compound & space group & system & theory & remark & surface energy per unit area [J m⁻²] \\
\hline
ZrTiSn & I4/mmm & (001) surface, 7.8 Å film & PET-OMat-S (machine-learned potential) & - & 1.15 \\
MgYHgTl & #216 & (1 1 0) surface plane, film 12.7 angstroms in thickness & HISS+SOC & doubtful: it includes the strain energy of another functional's geometry & 0.78 \\